Computed values

At the HSE06 level, Zn on In's site next to interstitial F in bixbyite In2O3 in Ia-3 (charge -1, spin 1/2, on the In site with 6 O at a mean 2.18 Å, about C1 symmetry, nucleus: O with 1 Zn at 2.01 Å and 2 In at 2.20 to 2.27 Å, with the most spin) shows an isotropic ¹⁷O HFCC of -52.5 MHz, an anisotropic ¹⁷O hyperfine coupling constant b (A∥ = a + 2b) of -130 MHz, an eQV_zz/h at the ¹⁷O nucleus of -13.6 MHz, an EFG asymmetry parameter η of 0.08, a Voronoi spin population of the atom of 0.873 electrons and a net s-electron spin within the atom's projector augmented-wave sphere of 0.013 electrons.